First-principles data

## LaBi3Fe4O12 [Pm]
DFT-r2SCAN results
calculated gap between filled and empty bands at the mesh's k-points, which can be wider than the band gap (0 if under 0.1 eV): 1.70 eV

## GaIn<sub>4</sub>AuEu [Pnma]
PBE+U results
calculated gap between filled and empty bands at the mesh's k-points, which can be wider than the band gap (0 if under 0.1 eV): 0.00 eV

## Cs2Co2Ga2O7 [C2/m]
DFT-r2SCAN results
calculated gap between filled and empty bands at the mesh's k-points, which can be wider than the band gap (0 if under 0.1 eV): 1.54 eV

## MgCrBO4 [Ccc2]
PBE+U results
calculated gap between filled and empty bands at the mesh's k-points, which can be wider than the band gap (0 if under 0.1 eV): 2.40 eV

## PrFe6In3Al [R-3c]
DFT-PBE results
remark: 4f levels left out
calculated gap between filled and empty bands at the mesh's k-points, which can be wider than the band gap (0 if under 0.1 eV): 0.00 eV

## V<sub>4</sub>Ho<sub>9</sub>B [Cmcm]
DFT-PBE results
remark: 4f levels left out
calculated gap between filled and empty bands at the mesh's k-points, which can be wider than the band gap (0 if under 0.1 eV): 0.00 eV

## orthorhombic K2FeGaF7 [No. 74]
DFT-r2SCAN results
calculated gap between filled and empty bands at the mesh's k-points, which can be wider than the band gap (0 if under 0.1 eV): 1.10 eV

## Ni<sub>2</sub>AsP<sub>2</sub>O<sub>10</sub> [P2<sub>1</sub>/m]
DFT-r2SCAN results
calculated gap between filled and empty bands at the mesh's k-points, which can be wider than the band gap (0 if under 0.1 eV): 0.20 eV

## Cr<sub>3</sub>Cu<sub>2</sub>O<sub>7</sub> [P2<sub>1</sub>/m]
PBE+U results
calculated gap between filled and empty bands at the mesh's k-points, which can be wider than the band gap (0 if under 0.1 eV): 0.00 eV

## Ir<sub>4</sub>GdB<sub>4</sub> [P4<sub>2</sub>/n]
PBE+U results
calculated gap between filled and empty bands at the mesh's k-points, which can be wider than the band gap (0 if under 0.1 eV): 0.00 eV

## VEuSi<sub>3</sub> [P6<sub>3</sub>/mmc]
PBE+U results
calculated gap between filled and empty bands at the mesh's k-points, which can be wider than the band gap (0 if under 0.1 eV): 0.00 eV

## Ag2PtV3O8 [Cmc21]
PBE+U results
calculated gap between filled and empty bands at the mesh's k-points, which can be wider than the band gap (0 if under 0.1 eV): 0.00 eV

## W<sub>2</sub>VAgO<sub>8</sub> [C2/c]
DFT-r2SCAN results
calculated gap between filled and empty bands at the mesh's k-points, which can be wider than the band gap (0 if under 0.1 eV): 0.46 eV

## RbCoW2O8 [C2/m]
PBE+U results
calculated gap between filled and empty bands at the mesh's k-points, which can be wider than the band gap (0 if under 0.1 eV): 1.33 eV

## Co<sub>14</sub>GdTm<sub>3</sub>B<sub>6</sub> [P6/mmm]
PBE+U results
remark: 4f levels left out
calculated gap between filled and empty bands at the mesh's k-points, which can be wider than the band gap (0 if under 0.1 eV): 0.00 eV

## NiSn<sub>2</sub>B<sub>2</sub>O<sub>6</sub> [P2<sub>1</sub>/c]
PBE+U results
calculated gap between filled and empty bands at the mesh's k-points, which can be wider than the band gap (0 if under 0.1 eV): 1.96 eV

## Gd2Au2Ga6Si3 [I4mm]
PBE+U results
calculated gap between filled and empty bands at the mesh's k-points, which can be wider than the band gap (0 if under 0.1 eV): 0.00 eV

## Ni<sub>3</sub>La<sub>2</sub>TmLi [Cmcm]
DFT-PBE results
remark: 4f levels left out
calculated gap between filled and empty bands at the mesh's k-points, which can be wider than the band gap (0 if under 0.1 eV): 0.00 eV

## SnFe<sub>3</sub>Zr<sub>3</sub>Si<sub>5</sub> [Immm]
DFT-PBE results
calculated gap between filled and empty bands at the mesh's k-points, which can be wider than the band gap (0 if under 0.1 eV): 0.00 eV

## NiMn<sub>2</sub>Rb<sub>2</sub>O<sub>4</sub> [C2/c]
DFT-r2SCAN results
calculated gap between filled and empty bands at the mesh's k-points, which can be wider than the band gap (0 if under 0.1 eV): 1.10 eV

## NiMnNaF<sub>6</sub> [C2/c]
DFT-r2SCAN results
calculated gap between filled and empty bands at the mesh's k-points, which can be wider than the band gap (0 if under 0.1 eV): 0.42 eV

## CrTlSe<sub>2</sub>O<sub>8</sub> [C2/m]
PBE+U results
calculated gap between filled and empty bands at the mesh's k-points, which can be wider than the band gap (0 if under 0.1 eV): 2.51 eV

## orthorhombic AgMnF5 [No. 71]
PBE+U results
calculated gap between filled and empty bands at the mesh's k-points, which can be wider than the band gap (0 if under 0.1 eV): 0.00 eV

## Nb<sub>2</sub>GdRbO<sub>7</sub> [P4/mmm]
PBE+U results
calculated gap between filled and empty bands at the mesh's k-points, which can be wider than the band gap (0 if under 0.1 eV): 1.17 eV